DFT results

Within r2SCAN+rVV10, the reaction N-GaMe2* + N2H4 → N-GaMe(NHNH2)* + CH4 (co-reactant's ligand exchange; following N-H* + GaMe3 → N-GaMe2* + CH4; the grafted Ga is bonded to one N and one NH2 of the surface) on β-Si3N4(0001) surface with 6.0 NH2/nm² and 6.0 NH/nm² (slab area 1.50 nm² per cell) is found to have a post-reaction bond distance R(Ga-N) of the newly formed bond of 1.96 angstrom and a post-reaction bond distance R(H-N) of the newly formed bond of 1.03 angstrom.